Formula & Symmetry & Functional & Remark & Result \\
\hline
NaAlSi & P4/nmm & PET-OMat-S (machine-learned potential) & without LO-TO splitting & top zone-centre optical mode 375 1/cm \\
PbCd$_5$Se$_4$Te$_2$ & P3m1 & GGA-PBEsol & - & calculated E$_g$^dir 0.343 eV \\